First-principles data

Compound & Symmetry & Case & Theory & Result \\
\hline
Mo4ReS9Te & Cm, monoclinic & - & r2SCAN+D3(BJ) & calculated bandgap energy 0.00 eV \\
rubidium potassium beryllium arsenide Rb2K2BeAs2 & R-3m, rhombohedral & (11-20)-oriented surface, film 14.2 angstroms in thickness & rVV10 & EA 2.70 eV \\